Relaxed structures from a DFT study of Y at the Σ13 (320)[001] symmetric tilt grain boundary in fcc Cu

They can include metastable forms and reference structures, such as a clean host or a free molecule. Learned potentials proposed many of the starting structures, and made any amorphous part.

A periodic cell (Cu150), relaxed in r2SCAN with the first 24 atoms held:
150
Lattice="5.3635 6.4461 0 -5.3635 6.4461 0 0 0 25.2424" pbc="T T T"
Cu -1.787 2.502 0
Cu 1.788 2.502 0
Cu -3.575 6.273 0
Cu 0 6.273 0
Cu 3.576 6.273 0
Cu 0 8.948 0
Cu -1.787 4.928 1.133
Cu 1.788 4.928 1.133
Cu 0 11.374 1.133
Cu 0 1.008 1.271
Cu -1.787 7.453 1.271
Cu 1.788 7.454 1.271
Cu 0 3.432 1.736
Cu -1.787 9.878 1.736
Cu 1.788 9.878 1.736
Cu 0 3.432 23.506
Cu -1.787 9.878 23.506
Cu 1.788 9.878 23.506
Cu 0 1.008 23.971
Cu -1.787 7.453 23.971
Cu 1.788 7.454 23.971
Cu -1.787 4.928 24.109
Cu 1.788 4.928 24.109
Cu 0 11.374 24.109
Cu -3.576 5.969 2.446
Cu 0 5.974 2.445
Cu 3.573 5.969 2.446
Cu -3.58 8.471 2.718
Cu -0.001 8.471 2.72
Cu 3.579 8.471 2.719
Cu -1.782 4.464 3.439
Cu 1.778 4.463 3.439
Cu -0.002 10.902 3.425
Cu -0.002 0.543 3.814
Cu -1.793 6.999 3.815
Cu 1.79 6.999 3.815
Cu -0.003 3.004 4.292
Cu -1.803 9.45 4.279
Cu 1.797 9.45 4.277
Cu -3.573 5.494 4.874
Cu -0.002 5.515 4.878
Cu 3.567 5.495 4.875
Cu -3.596 7.993 5.271
Cu -0.002 8.004 5.264
Cu 3.59 7.993 5.271
Cu -0.002 10.462 5.808
Cu -1.77 4.026 5.856
Cu 1.764 4.026 5.856
Cu -0.004 0.046 6.315
Cu -1.803 6.529 6.313
Cu 1.796 6.529 6.314
Cu -1.827 9.004 6.748
Cu 1.819 9.005 6.747
Cu -0.004 2.556 6.799
Cu -3.56 5.026 7.342
Cu 3.553 5.026 7.343
Cu -0.004 5.07 7.346
Cu -0.005 7.551 7.743
Cu -3.628 7.517 7.775
Cu 3.619 7.517 7.775
Cu -0.004 10.018 8.181
Cu -1.747 3.582 8.334
Cu 1.738 3.581 8.334
Cu -1.817 6.071 8.805
Cu 1.807 6.072 8.806
Cu -0.004 12.428 8.835
Cu -1.865 8.557 9.165
Cu 1.855 8.558 9.163
Cu -0.004 2.102 9.322
Cu -0.005 4.619 9.844
Cu -3.519 4.558 9.877
Cu 3.509 4.558 9.877
Cu -0.005 7.095 10.174
Cu -3.659 7.06 10.271
Cu 3.65 7.061 10.27
Cu -0.006 9.559 10.463
Cu -1.69 3.141 10.892
Cu 1.68 3.141 10.894
Cu -1.77 5.645 11.307
Cu 1.76 5.644 11.308
Cu -0.004 11.907 11.395
Cu -1.838 8.169 11.521
Cu 1.827 8.168 11.518
Cu -0.005 1.689 11.951
Cu -0.006 4.247 12.465
Cu -3.303 4.112 12.584
Cu 3.295 4.111 12.583
Cu -0.005 6.825 12.633
Cu -3.572 6.682 12.691
Cu 3.564 6.68 12.689
Cu -0.004 9.357 12.704
Cu -1.384 2.763 13.925
Cu 1.377 2.762 13.917
Cu -1.7 5.493 13.891
Cu 1.692 5.492 13.89
Cu -1.83 8.104 13.855
Cu 1.823 8.101 13.852
Cu -0.003 11.726 13.886
Cu -0.002 9.392 14.942
Cu -3.597 6.818 15.062
Cu 3.592 6.817 15.061
Cu -0.003 6.904 15.113
Cu -3.38 4.27 15.25
Cu 3.373 4.267 15.245
Cu -0.003 4.35 15.312
Cu -0.002 1.851 15.878
Cu -1.848 8.335 16.19
Cu 1.846 8.335 16.187
Cu -1.781 5.83 16.444
Cu 1.777 5.829 16.443
Cu -0.002 12.154 16.386
Cu -1.71 3.349 16.876
Cu 1.706 3.349 16.875
Cu -0.001 9.803 17.175
Cu -3.645 7.306 17.496
Cu 3.641 7.306 17.495
Cu -0.001 7.344 17.555
Cu -3.537 4.82 17.876
Cu 3.533 4.819 17.874
Cu -0.002 4.865 17.886
Cu -0.002 2.374 18.447
Cu -1.845 8.837 18.552
Cu 1.844 8.837 18.55
Cu -1.808 6.366 18.933
Cu 1.806 6.365 18.933
Cu -0.002 12.749 18.929
Cu -1.754 3.88 19.39
Cu 1.751 3.88 19.389
Cu -0.001 10.323 19.482
Cu -3.608 7.859 19.987
Cu 0 7.884 20.001
Cu 3.606 7.858 19.987
Cu -3.564 5.373 20.367
Cu -0.002 5.406 20.358
Cu 3.562 5.372 20.367
Cu -0.001 2.906 20.957
Cu -1.812 9.359 20.988
Cu 1.811 9.358 20.987
Cu -0.001 0.453 21.432
Cu -1.795 6.92 21.427
Cu 1.794 6.919 21.426
Cu -1.772 4.398 21.808
Cu 1.77 4.398 21.808
Cu 0 10.837 21.833
Cu -3.583 8.427 22.534
Cu 0 8.429 22.531
Cu 3.583 8.427 22.533
Cu -3.572 5.933 22.792
Cu 0 5.943 22.792
Cu 3.572 5.933 22.792

A periodic cell (Cu149Y), relaxed in r2SCAN with the first 24 atoms held:
150
Lattice="5.3635 6.4461 0 -5.3635 6.4461 0 0 0 25.2424" pbc="T T T"
Cu -1.787 2.502 0
Cu 1.788 2.502 0
Cu -3.575 6.273 0
Cu 0 6.273 0
Cu 3.576 6.273 0
Cu 0 8.948 0
Cu -1.787 4.928 1.133
Cu 1.788 4.928 1.133
Cu 0 11.374 1.133
Cu 0 1.008 1.271
Cu -1.787 7.453 1.271
Cu 1.788 7.454 1.271
Cu 0 3.432 1.736
Cu -1.787 9.878 1.736
Cu 1.788 9.878 1.736
Cu 0 3.432 23.506
Cu -1.787 9.878 23.506
Cu 1.788 9.878 23.506
Cu 0 1.008 23.971
Cu -1.787 7.453 23.971
Cu 1.788 7.454 23.971
Cu -1.787 4.928 24.109
Cu 1.788 4.928 24.109
Cu 0 11.374 24.109
Cu -3.576 5.956 2.441
Cu -0.001 5.958 2.438
Cu 3.577 5.959 2.439
Cu -3.575 8.455 2.704
Cu -0.003 8.455 2.705
Cu 3.578 8.455 2.706
Cu -1.785 4.435 3.423
Cu 1.79 4.437 3.425
Cu -0.001 10.88 3.423
Cu 0.003 0.518 3.802
Cu -1.79 6.964 3.802
Cu 1.789 6.968 3.797
Cu 0.006 2.968 4.262
Cu -1.793 9.413 4.262
Cu 1.787 9.415 4.253
Cu -3.575 5.452 4.863
Cu 0.002 5.459 4.856
Cu 3.577 5.458 4.856
Cu -3.576 7.945 5.244
Cu -0.006 7.951 5.241
Cu 3.583 7.95 5.24
Cu -1.777 3.962 5.813
Cu 1.789 3.971 5.824
Cu -0.009 10.409 5.814
Cu 0 0.001 6.292
Cu -1.787 6.447 6.291
Cu 1.788 6.466 6.276
Cu 0.017 2.493 6.733
Cu -1.804 8.938 6.733
Cu 1.789 8.946 6.703
Cu -3.574 4.948 7.318
Cu 0.012 4.97 7.312
Cu 3.566 4.97 7.312
Cu -3.576 7.427 7.722
Cu -0.016 7.465 7.715
Cu 3.592 7.465 7.714
Cu -1.765 3.5 8.237
Cu -0.021 9.946 8.237
Cu 1.789 3.488 8.288
Cu 1.789 6.005 8.743
Cu -1.789 5.931 8.787
Cu 0.003 12.377 8.787
Cu 1.789 8.492 9.121
Cu 0.041 2.009 9.159
Cu -1.828 8.455 9.16
Cu 0.118 4.524 9.812
Cu 3.458 4.522 9.815
Cu -3.573 4.445 9.869
Cu -3.575 6.946 10.189
Cu 0.027 6.955 10.166
Cu 3.551 6.953 10.165
Cu -1.603 3.14 10.617
Cu -0.181 9.585 10.615
Cu 1.786 2.965 10.928
Cu -1.801 5.462 11.334
Cu 0.017 11.905 11.335
Cu 1.787 5.422 11.354
Cu -0.097 1.505 11.5
Cu -1.691 7.953 11.5
Y 1.79 8.362 11.86
Cu -0.143 3.823 12.632
Cu -1.646 10.268 12.631
Cu -3.572 4.405 12.733
Cu -0.031 6.39 12.706
Cu 3.608 6.387 12.705
Cu -3.574 6.873 12.655
Cu -0.129 1.495 13.789
Cu 1.787 5.079 13.831
Cu -1.657 7.944 13.789
Cu -1.825 5.399 14.002
Cu 0.04 11.842 14
Cu 1.789 7.387 14.136
Cu 1.788 2.795 14.381
Cu -2.009 2.898 14.354
Cu 0.226 9.343 14.356
Cu -3.575 6.871 15.107
Cu -0.121 6.759 15.21
Cu 3.699 6.757 15.209
Cu -0.048 4.259 15.326
Cu -1.738 10.704 15.323
Cu -3.574 4.384 15.478
Cu 0.003 1.904 16.119
Cu -1.79 8.35 16.12
Cu 1.789 8.382 16.194
Cu 1.788 5.818 16.422
Cu -1.84 5.822 16.549
Cu 0.054 12.269 16.549
Cu 1.788 3.389 16.909
Cu -1.774 3.38 16.968
Cu -0.012 9.826 16.968
Cu -3.575 7.361 17.568
Cu -0.007 7.357 17.579
Cu 3.585 7.356 17.579
Cu 0.01 4.867 17.89
Cu 3.566 4.866 17.889
Cu -3.575 4.844 17.977
Cu 0.01 2.417 18.521
Cu -1.797 8.863 18.521
Cu 1.789 8.861 18.561
Cu -1.789 6.38 18.994
Cu 1.789 6.374 18.951
Cu 0.003 12.826 18.993
Cu -1.769 3.897 19.424
Cu 1.788 3.898 19.396
Cu -0.018 10.343 19.424
Cu -3.575 7.892 20.026
Cu -0.004 7.895 20.027
Cu 3.582 7.895 20.027
Cu -3.576 5.396 20.401
Cu 0.009 5.401 20.374
Cu 3.567 5.401 20.373
Cu 0.008 2.926 20.985
Cu -1.795 9.372 20.984
Cu 1.788 9.378 20.995
Cu 1.788 6.93 21.441
Cu -0.001 0.481 21.458
Cu -1.786 6.927 21.458
Cu -1.779 4.405 21.82
Cu 1.788 4.404 21.814
Cu -0.01 10.851 21.82
Cu -3.575 8.437 22.549
Cu -0.001 8.437 22.545
Cu 3.577 8.438 22.545
Cu -3.575 5.939 22.806
Cu 0.005 5.941 22.798
Cu 3.571 5.941 22.799

A periodic cell (Cu150Y), relaxed in r2SCAN with the first 24 atoms held:
151
Lattice="5.3635 6.4461 0 -5.3635 6.4461 0 0 0 25.2424" pbc="T T T"
Cu -1.787 2.502 0
Cu 1.788 2.502 0
Cu -3.575 6.273 0
Cu 0 6.273 0
Cu 3.576 6.273 0
Cu 0 8.948 0
Cu -1.787 4.928 1.133
Cu 1.788 4.928 1.133
Cu 0 11.374 1.133
Cu 0 1.008 1.271
Cu -1.787 7.453 1.271
Cu 1.788 7.454 1.271
Cu 0 3.432 1.736
Cu -1.787 9.878 1.736
Cu 1.788 9.878 1.736
Cu 0 3.432 23.506
Cu -1.787 9.878 23.506
Cu 1.788 9.878 23.506
Cu 0 1.008 23.971
Cu -1.787 7.453 23.971
Cu 1.788 7.454 23.971
Cu -1.787 4.928 24.109
Cu 1.788 4.928 24.109
Cu 0 11.374 24.109
Cu -3.576 5.947 2.429
Cu 0.001 5.946 2.429
Cu 3.576 5.949 2.425
Cu -3.574 8.439 2.686
Cu -0.002 8.439 2.688
Cu 3.575 8.439 2.689
Cu -1.787 4.407 3.397
Cu 1.791 4.409 3.406
Cu -0.003 10.856 3.405
Cu 0.002 0.489 3.778
Cu -1.788 6.929 3.782
Cu 1.787 6.935 3.779
Cu 0.005 2.931 4.232
Cu -1.788 9.375 4.24
Cu 1.782 9.377 4.232
Cu -3.575 5.407 4.83
Cu 0.002 5.406 4.829
Cu 3.576 5.419 4.821
Cu -3.568 7.895 5.207
Cu -0.008 7.894 5.207
Cu 3.576 7.902 5.209
Cu -1.787 3.908 5.755
Cu 1.795 3.908 5.782
Cu -0.007 10.354 5.781
Cu 1.78 6.392 6.244
Cu 0.007 12.838 6.243
Cu -1.787 6.375 6.257
Cu 0.017 2.421 6.672
Cu -1.788 8.863 6.698
Cu 1.771 8.867 6.672
Cu 3.576 4.894 7.245
Cu -3.579 4.885 7.272
Cu 0.005 4.885 7.273
Cu -3.553 7.355 7.672
Cu -0.023 7.355 7.672
Cu 3.575 7.366 7.661
Cu -1.787 3.412 8.113
Cu 1.797 3.406 8.201
Cu -0.008 9.852 8.2
Cu 1.795 5.855 8.709
Cu -0.006 12.3 8.708
Cu -1.787 5.822 8.778
Cu 0.024 1.895 9.058
Cu 1.764 8.341 9.057
Cu -1.787 8.362 9.127
Cu 3.576 4.382 9.729
Cu -3.606 4.364 9.785
Cu 0.032 4.363 9.787
Cu -3.594 6.834 10.112
Cu 0.019 6.834 10.113
Cu 3.576 6.84 10.123
Cu -1.788 2.864 10.372
Cu 1.795 2.884 10.628
Cu -0.005 9.331 10.626
Cu 1.788 5.439 11.235
Cu 0.002 11.885 11.234
Cu -1.787 5.165 11.359
Cu -1.788 7.668 11.43
Cu 0.016 1.518 11.452
Cu 1.772 7.965 11.453
Cu -1.786 2.818 12.621
Cu 0.369 3.9 12.624
Cu -3.599 6.496 12.622
Cu 0.025 6.497 12.622
Cu 3.577 6.664 12.622
Y -1.786 10.195 12.622
Cu 1.421 10.345 12.622
Cu 0.017 1.518 13.791
Cu -1.788 7.67 13.813
Cu 1.773 7.965 13.791
Cu -1.788 5.166 13.884
Cu 1.789 5.44 14.01
Cu 0.001 11.885 14.01
Cu 1.796 2.883 14.617
Cu -0.006 9.33 14.617
Cu -1.786 2.866 14.87
Cu -3.593 6.834 15.131
Cu 0.019 6.834 15.131
Cu 3.577 6.841 15.122
Cu -3.606 4.364 15.457
Cu 0.033 4.364 15.457
Cu 3.576 4.382 15.515
Cu -1.786 8.361 16.117
Cu 0.025 1.895 16.186
Cu 1.765 8.341 16.186
Cu -1.787 5.821 16.465
Cu 1.795 5.855 16.535
Cu -0.005 12.3 16.535
Cu 1.797 3.406 17.043
Cu -0.007 9.852 17.043
Cu -1.787 3.411 17.13
Cu -3.552 7.355 17.571
Cu -0.022 7.354 17.571
Cu 3.576 7.367 17.583
Cu -3.579 4.885 17.97
Cu 0.004 4.885 17.97
Cu 3.576 4.894 17.998
Cu -1.787 8.863 18.546
Cu 0.017 2.421 18.571
Cu 1.772 8.867 18.572
Cu -1.787 6.375 18.986
Cu 1.781 6.392 18.999
Cu 0.007 12.838 19
Cu -1.787 3.907 19.488
Cu 1.796 3.908 19.461
Cu -0.007 10.354 19.461
Cu -3.568 7.895 20.036
Cu -0.006 7.895 20.036
Cu 3.576 7.902 20.034
Cu -3.576 5.407 20.413
Cu 0.001 5.406 20.413
Cu 3.576 5.419 20.422
Cu 0.006 2.931 21.01
Cu -1.787 9.376 21.003
Cu 1.783 9.377 21.011
Cu 0.002 0.489 21.464
Cu -1.787 6.929 21.461
Cu 1.787 6.935 21.463
Cu -1.788 4.407 21.845
Cu 1.791 4.41 21.837
Cu -0.003 10.856 21.837
Cu -3.574 8.44 22.556
Cu -0.001 8.439 22.555
Cu 3.576 8.439 22.553
Cu -3.576 5.947 22.813
Cu 0.001 5.947 22.813
Cu 3.576 5.949 22.817

A periodic cell (Cu150), relaxed in r2SCAN with the first 24 atoms held:
150
Lattice="5.3635 6.4461 0 -5.3635 6.4461 0 0 0 25.2424" pbc="T T T"
Cu -1.787 2.502 0
Cu 1.788 2.502 0
Cu -3.575 6.273 0
Cu 0 6.273 0
Cu 3.576 6.273 0
Cu 0 8.948 0
Cu -1.787 4.928 1.133
Cu 1.788 4.928 1.133
Cu 0 11.374 1.133
Cu 0 1.008 1.271
Cu -1.787 7.453 1.271
Cu 1.788 7.454 1.271
Cu 0 3.432 1.736
Cu -1.787 9.878 1.736
Cu 1.788 9.878 1.736
Cu 0 3.432 23.506
Cu -1.787 9.878 23.506
Cu 1.788 9.878 23.506
Cu 0 1.008 23.971
Cu -1.787 7.453 23.971
Cu 1.788 7.454 23.971
Cu -1.787 4.928 24.109
Cu 1.788 4.928 24.109
Cu 0 11.374 24.109
Cu -3.577 5.949 2.44
Cu 0.001 5.949 2.44
Cu 3.576 5.954 2.437
Cu -3.574 8.445 2.7
Cu -0.002 8.445 2.702
Cu 3.576 8.446 2.704
Cu -1.787 4.419 3.41
Cu 1.793 4.421 3.423
Cu -0.005 10.867 3.423
Cu 0.003 0.503 3.798
Cu -1.788 6.939 3.801
Cu 1.786 6.948 3.799
Cu 0.009 2.948 4.253
Cu -1.788 9.391 4.261
Cu 1.779 9.394 4.253
Cu -3.58 5.425 4.858
Cu 0.007 5.425 4.858
Cu 3.576 5.439 4.852
Cu -3.564 7.916 5.235
Cu -0.012 7.915 5.235
Cu 3.576 7.927 5.235
Cu -1.787 3.935 5.778
Cu 1.803 3.934 5.823
Cu -0.014 10.379 5.823
Cu -1.787 6.393 6.291
Cu 1.784 6.426 6.281
Cu 0.004 12.872 6.281
Cu 0.027 2.456 6.703
Cu -1.788 8.893 6.737
Cu 1.761 8.902 6.704
Cu -3.594 4.913 7.324
Cu 0.021 4.913 7.324
Cu 3.576 4.936 7.297
Cu -3.547 7.388 7.71
Cu -0.029 7.388 7.711
Cu 3.575 7.423 7.703
Cu -1.787 3.455 8.132
Cu 1.821 3.444 8.283
Cu -0.032 9.89 8.283
Cu -1.787 5.844 8.822
Cu 1.797 5.907 8.765
Cu -0.009 12.354 8.765
Cu 0.053 1.965 9.098
Cu 1.734 8.409 9.098
Cu -1.788 8.401 9.184
Cu 3.577 4.437 9.797
Cu -3.659 4.4 9.869
Cu 0.082 4.4 9.871
Cu 3.576 6.914 10.146
Cu -3.593 6.878 10.161
Cu 0.018 6.879 10.162
Cu -1.789 2.942 10.382
Cu 1.888 2.969 10.824
Cu -0.099 9.414 10.824
Cu 1.875 5.449 11.32
Cu -0.085 11.895 11.321
Cu -1.788 5.246 11.368
Cu 0.023 1.575 11.457
Cu -1.788 7.77 11.481
Cu 1.765 8.021 11.46
Cu -1.787 2.834 12.622
Cu 0.315 3.979 12.623
Cu -3.619 6.541 12.622
Cu 0.045 6.541 12.623
Cu 3.577 6.711 12.623
Cu 1.474 10.424 12.622
Cu 0.024 1.576 13.786
Cu -1.787 7.77 13.765
Cu 1.766 8.021 13.788
Cu -1.788 5.246 13.875
Cu 1.876 5.449 13.925
Cu -0.086 11.895 13.926
Cu 1.89 2.968 14.42
Cu -0.099 9.415 14.421
Cu -1.787 2.943 14.862
Cu -3.593 6.878 15.083
Cu 0.018 6.878 15.083
Cu 3.577 6.914 15.1
Cu -3.658 4.399 15.373
Cu 0.084 4.399 15.372
Cu 3.576 4.436 15.45
Cu 0.055 1.963 16.146
Cu -1.787 8.399 16.062
Cu 1.736 8.41 16.147
Cu -1.787 5.843 16.421
Cu 1.798 5.907 16.479
Cu -0.008 12.353 16.48
Cu 1.821 3.443 16.962
Cu -0.032 9.889 16.962
Cu -1.786 3.455 17.112
Cu -3.547 7.387 17.534
Cu -0.028 7.387 17.534
Cu 3.577 7.423 17.541
Cu -3.595 4.912 17.919
Cu 0.02 4.912 17.92
Cu 3.576 4.936 17.947
Cu 0.027 2.455 18.54
Cu -1.787 8.893 18.507
Cu 1.763 8.902 18.541
Cu -1.787 6.392 18.952
Cu 1.784 6.425 18.963
Cu 0.004 12.87 18.963
Cu 1.802 3.933 19.421
Cu -0.013 10.379 19.421
Cu -1.787 3.933 19.466
Cu -3.563 7.914 20.009
Cu -0.01 7.915 20.009
Cu 3.577 7.926 20.01
Cu -3.581 5.425 20.384
Cu 0.006 5.425 20.384
Cu 3.576 5.438 20.392
Cu 0.01 2.947 20.99
Cu -1.787 9.391 20.982
Cu 1.78 9.393 20.992
Cu 0.002 0.502 21.445
Cu -1.787 6.939 21.442
Cu 1.786 6.948 21.445
Cu -1.788 4.419 21.832
Cu 1.793 4.421 21.82
Cu -0.005 10.867 21.82
Cu -3.573 8.445 22.543
Cu -0.002 8.444 22.541
Cu 3.576 8.446 22.539
Cu -3.576 5.95 22.802
Cu 0.001 5.949 22.802
Cu 3.576 5.954 22.806

A slab (Cu149Y), relaxed in r2SCAN with the first 24 atoms held:
150
Lattice="5.3635 6.4461 0 -5.3635 6.4461 0 0 0 37.28" pbc="T T F"
Cu 0.001 3.443 16.398
Cu -1.787 9.889 16.398
Cu 1.788 9.889 16.398
Cu 0.001 1.024 16.873
Cu -1.787 7.47 16.873
Cu 1.788 7.47 16.873
Cu -1.787 4.942 17.011
Cu 1.788 4.942 17.011
Cu 0.001 11.388 17.011
Cu -1.787 2.52 18.138
Cu 1.788 2.519 18.138
Cu -3.575 6.287 18.144
Cu 0.001 6.287 18.144
Cu 3.576 6.287 18.144
Cu 0.001 8.966 18.138
Cu -1.787 4.937 19.281
Cu 1.788 4.937 19.281
Cu 0.001 11.383 19.281
Cu 0.001 1.023 19.424
Cu -1.787 7.469 19.424
Cu 1.788 7.469 19.424
Cu 0.001 3.444 19.907
Cu -1.787 9.89 19.907
Cu 1.788 9.89 19.907
Cu 0.002 1.498 6.51
Cu -1.785 7.944 6.509
Cu 1.79 7.944 6.509
Cu -1.786 5.476 6.939
Cu 1.79 5.476 6.939
Cu 0.002 11.922 6.939
Cu -1.786 2.988 7.36
Cu 1.79 2.988 7.36
Cu 0.002 9.434 7.359
Cu -3.573 6.945 7.829
Cu 0.002 6.946 7.829
Cu 3.578 6.946 7.829
Cu -3.573 4.457 8.281
Cu 0.002 4.457 8.282
Cu 3.578 4.458 8.282
Cu 0.002 2.007 8.866
Cu -1.786 8.453 8.865
Cu 1.79 8.453 8.865
Cu -1.786 5.963 9.346
Cu 1.79 5.963 9.347
Cu 0.002 12.409 9.347
Cu -1.786 3.486 9.825
Cu 1.789 3.486 9.824
Cu 0.002 9.932 9.824
Cu -3.574 7.45 10.347
Cu 0.002 7.45 10.346
Cu 3.577 7.45 10.347
Cu -3.574 4.964 10.796
Cu 0.001 4.964 10.797
Cu 3.577 4.964 10.797
Cu 0.001 2.488 11.332
Cu -1.787 8.934 11.332
Cu 1.789 8.934 11.332
Cu 0.001 0.014 11.824
Cu -1.787 6.46 11.824
Cu 1.789 6.46 11.824
Cu -1.787 3.964 12.285
Cu 1.789 3.964 12.284
Cu 0.001 10.41 12.285
Cu -3.574 7.952 12.85
Cu 0.001 7.952 12.85
Cu 3.577 7.952 12.85
Cu -3.574 5.462 13.258
Cu 0.001 5.461 13.259
Cu 3.577 5.462 13.259
Cu 0.001 2.972 13.833
Cu -1.787 9.419 13.833
Cu 1.789 9.418 13.833
Cu 0.001 0.527 14.32
Cu -1.787 6.974 14.32
Cu 1.789 6.973 14.32
Cu -1.786 4.441 14.704
Cu 1.789 4.441 14.703
Cu 0.002 10.887 14.704
Cu -3.575 8.464 15.41
Cu 0 8.464 15.41
Cu 3.576 8.464 15.411
Cu -3.575 5.968 15.69
Cu 0.001 5.968 15.691
Cu 3.577 5.968 15.691
Cu -3.575 5.969 20.594
Cu 0.001 5.969 20.596
Cu 3.575 5.969 20.596
Cu -3.575 8.463 20.88
Cu 0 8.464 20.88
Cu 3.577 8.464 20.881
Cu -1.785 4.442 21.592
Cu 1.788 4.441 21.593
Cu -0.001 10.888 21.592
Cu 0.001 0.526 21.974
Cu -1.788 6.973 21.974
Cu 1.789 6.974 21.976
Cu 0.003 2.974 22.46
Cu -1.789 9.419 22.46
Cu 1.789 9.42 22.457
Cu -3.574 5.463 23.023
Cu 0.003 5.463 23.027
Cu 3.575 5.462 23.027
Cu -3.574 7.953 23.439
Cu -0.001 7.953 23.437
Cu 3.58 7.953 23.436
Cu -1.784 3.965 24.011
Cu 1.789 3.966 24.022
Cu -0.001 10.411 24.012
Cu 0 0.011 24.471
Cu -1.786 6.457 24.471
Cu 1.789 6.461 24.472
Cu 1.789 8.934 24.95
Cu 0.003 2.489 24.962
Cu -1.788 8.935 24.962
Cu -3.574 4.963 25.483
Cu 0.002 4.967 25.491
Cu 3.576 4.967 25.491
Cu -3.574 7.451 25.93
Cu 0 7.454 25.935
Cu 3.579 7.454 25.936
Cu -1.789 3.487 26.473
Cu 1.79 3.476 26.501
Cu 0.004 9.934 26.473
Cu -1.797 5.961 26.96
Cu 1.789 5.956 26.964
Cu 0.013 12.407 26.961
Cu 0.007 2.005 27.437
Cu -1.791 8.451 27.437
Cu 1.79 8.462 27.416
Cu -3.574 4.485 28.008
Cu -0.006 4.473 27.957
Cu 3.586 4.473 27.958
Cu -3.573 6.995 28.403
Cu 0 6.967 28.385
Cu 3.58 6.967 28.385
Cu -1.821 2.991 28.964
Cu 0.039 9.437 28.964
Cu 1.79 2.959 29.06
Cu 1.79 5.399 29.471
Cu -1.808 5.526 29.49
Cu 0.026 11.972 29.49
Cu 1.79 7.85 29.845
Cu -0.086 1.561 29.927
Cu -1.698 8.008 29.927
Cu -0.085 4.011 30.366
Cu -1.697 10.457 30.366
Cu 0.022 6.469 30.785
Cu 3.558 6.469 30.785
Cu -3.573 6.741 30.778
Y 1.791 10.351 30.982

A slab (Cu149Y), relaxed in r2SCAN with the first 24 atoms held:
150
Lattice="5.3635 6.4461 0 -5.3635 6.4461 0 0 0 37.28" pbc="T T F"
Cu 0.001 3.443 16.398
Cu -1.787 9.889 16.398
Cu 1.788 9.889 16.398
Cu 0.001 1.024 16.873
Cu -1.787 7.47 16.873
Cu 1.788 7.47 16.873
Cu -1.787 4.942 17.011
Cu 1.788 4.942 17.011
Cu 0.001 11.388 17.011
Cu -1.787 2.52 18.138
Cu 1.788 2.519 18.138
Cu -3.575 6.287 18.144
Cu 0.001 6.287 18.144
Cu 3.576 6.287 18.144
Cu 0.001 8.966 18.138
Cu -1.787 4.937 19.281
Cu 1.788 4.937 19.281
Cu 0.001 11.383 19.281
Cu 0.001 1.023 19.424
Cu -1.787 7.469 19.424
Cu 1.788 7.469 19.424
Cu 0.001 3.444 19.907
Cu -1.787 9.89 19.907
Cu 1.788 9.89 19.907
Cu 0.002 1.499 6.509
Cu -1.785 7.945 6.509
Cu 1.79 7.945 6.509
Cu -1.786 5.477 6.938
Cu 1.789 5.477 6.939
Cu 0.002 11.923 6.939
Cu -1.786 2.988 7.359
Cu 1.79 2.989 7.359
Cu 0.002 9.435 7.359
Cu -3.573 6.946 7.828
Cu 0.002 6.946 7.828
Cu 3.577 6.946 7.828
Cu -3.574 4.458 8.281
Cu 0.002 4.458 8.281
Cu 3.578 4.458 8.281
Cu 0.002 2.008 8.865
Cu -1.786 8.454 8.865
Cu 1.79 8.454 8.865
Cu -1.786 5.963 9.346
Cu 1.79 5.963 9.347
Cu 0.002 12.409 9.346
Cu -1.786 3.487 9.824
Cu 1.789 3.487 9.824
Cu 0.002 9.933 9.824
Cu -3.574 7.451 10.346
Cu 0.001 7.451 10.346
Cu 3.577 7.451 10.346
Cu -3.574 4.965 10.797
Cu 0.001 4.964 10.796
Cu 3.577 4.965 10.797
Cu 0.001 2.488 11.332
Cu -1.786 8.934 11.332
Cu 1.789 8.934 11.332
Cu 0.001 0.014 11.823
Cu -1.787 6.46 11.824
Cu 1.789 6.46 11.824
Cu -1.787 3.964 12.284
Cu 1.789 3.964 12.284
Cu 0.001 10.41 12.284
Cu -3.574 7.952 12.849
Cu 0.001 7.952 12.849
Cu 3.577 7.952 12.85
Cu -3.574 5.462 13.259
Cu 0.001 5.462 13.258
Cu 3.577 5.462 13.259
Cu 0.001 2.972 13.832
Cu -1.787 9.419 13.833
Cu 1.789 9.418 13.833
Cu 0.001 0.527 14.32
Cu -1.787 6.973 14.32
Cu 1.789 6.973 14.32
Cu -1.786 4.441 14.703
Cu 1.789 4.441 14.703
Cu 0.001 10.887 14.703
Cu -3.575 8.464 15.41
Cu 0.001 8.464 15.41
Cu 3.576 8.464 15.411
Cu -3.575 5.968 15.691
Cu 0 5.968 15.691
Cu 3.576 5.968 15.691
Cu -3.575 5.968 20.596
Cu 0 5.968 20.594
Cu 3.576 5.968 20.596
Cu -3.574 8.463 20.881
Cu 0 8.463 20.877
Cu 3.575 8.462 20.881
Cu -1.79 4.44 21.592
Cu 1.79 4.44 21.592
Cu 0 10.887 21.595
Cu 0 0.526 21.973
Cu -1.787 6.97 21.976
Cu 1.788 6.97 21.976
Cu 0.001 2.971 22.455
Cu -1.785 9.417 22.46
Cu 1.786 9.417 22.459
Cu -3.576 5.461 23.028
Cu 0.001 5.461 23.024
Cu 3.579 5.461 23.029
Cu -3.573 7.95 23.438
Cu 0.001 7.949 23.437
Cu 3.576 7.95 23.438
Cu -1.789 3.961 24.011
Cu 1.792 3.962 24.01
Cu 0.001 10.408 24.023
Cu 0.001 0.011 24.471
Cu -1.789 6.455 24.477
Cu 1.791 6.455 24.477
Cu 0.001 2.488 24.948
Cu -1.785 8.927 24.958
Cu 1.787 8.927 24.958
Cu -3.575 4.957 25.491
Cu 0.001 4.967 25.48
Cu 3.577 4.957 25.491
Cu 0.001 7.446 25.942
Cu -3.581 7.452 25.938
Cu 3.583 7.452 25.938
Cu -1.785 3.484 26.474
Cu 1.788 3.484 26.474
Cu 0.001 9.904 26.503
Cu -1.797 5.97 26.968
Cu 1.8 5.97 26.968
Cu 0.002 12.384 26.95
Cu 0.002 2.007 27.429
Cu -1.793 8.447 27.433
Cu 1.797 8.447 27.433
Cu 0.002 4.52 27.93
Cu -3.587 4.456 27.964
Cu 3.591 4.456 27.964
Cu -3.614 6.952 28.403
Cu 3.618 6.952 28.403
Cu 0.002 6.985 28.458
Cu -1.731 3.013 28.952
Cu 1.736 3.013 28.953
Cu 0.003 9.383 29.102
Cu -1.763 5.481 29.481
Cu 1.767 5.481 29.481
Cu 0.002 11.868 29.503
Cu 0.002 1.48 29.928
Cu -1.922 8.001 29.861
Cu 1.927 8.001 29.861
Cu 0.002 3.988 30.344
Cu -1.845 10.421 30.385
Cu 1.85 10.421 30.386
Cu -3.547 6.446 30.791
Cu 3.551 6.445 30.791
Y 0.003 6.758 31.299
